| compound | space group | method | magnetization M [μ_B/atom] |
|---|---|---|---|
| monoclinic HfCoZn3 intermetallic | P21/m | r2SCAN | 0.0 |
| Eu2H3Cl | P-3m1 | r2SCAN | 2.3 |
| tetragonal Cl3MnO | P42/mnm | r²SCAN+U+rVV10 | 0.4 |
| BaCu2V2O8 | I-42d | r²SCAN+U | 0.0 |
| cubic Rb2MnPdBr6 (rubidium manganese palladium bromide) | Fm-3m | r²SCAN+U+rVV10 | 0.3 |
| monoclinic Ba8MgAg2 intermetallic | Cm | r2SCAN | 0.0 |
| tetragonal FeCo5Al4 intermetallic | P4/mmm | r2SCAN | 0.6 |
| CrAm2O4 | I4/mmm | r²SCAN+U | 0.0 |
| monoclinic LiUI6 (lithium uranium iodide) | C2 | r²SCAN+rVV10 | 0.0 |
| orthorhombic N6PTh3 | Cmc21 | r2SCAN | 0.1 |
| Y7Mg2Co2 | Imm2 | r2SCAN | 0.0 |
| rhombohedral KIn2PuI6 (potassium indium plutonium iodide) | R3 | r²SCAN+U | 0.5 |
| triclinic C2H8Fe2N8O7S4 | P-1 | r²SCAN+rVV10 | 0.0 |
| orthorhombic Ti4CuAl3 intermetallic | Pmma | r2SCAN | 0.0 |
| triclinic La4CoSi (lanthanum cobalt silicide) | P-1 | r2SCAN | 0.0 |
| orthorhombic ScCo2Ga3 intermetallic | Cmcm | r2SCAN | 0.0 |
| trigonal CsLaNiBr6 (cesium lanthanum nickel bromide) | P312 | r²SCAN+U+rVV10 | 0.2 |
| tetragonal CeAmV2O8 (cerium americium vanadium oxide) | I-4m2 | r²SCAN+U | 0.6 |
| triclinic C6H18HgMnN4Sb2Se5 | P-1 | r²SCAN+rVV10 | 0.0 |
| orthorhombic BiCu4FePbS6 | Pmc21 | r2SCAN | 0.0 |
| triclinic NiV3O8 (nickel vanadium oxide) | P1 | r²SCAN+U | 0.2 |
| Na4PaHf3S8 | R-3m | r2SCAN | 0.0 |
| monoclinic Na2MgNpS4 (sodium magnesium neptunium sulfide) | P2/m | r2SCAN | 0.0 |
| orthorhombic Li5CrF8 (lithium chromium fluoride) | Cmmm | r²SCAN+U | 0.2 |